Simulation summary

Formula	System	Functional	min. O-Mo interatomic distance, d_min [Å]	Q_Bader of solute O [e]	Δδn (normal expansion, relative to clean GB) [Å]
O at the Σ7 (321)[-111] symmetric tilt grain boundary in bcc Mo	interstitial, 5.38 solute atoms per nm²	r2SCAN	2.08	-1.20	0.21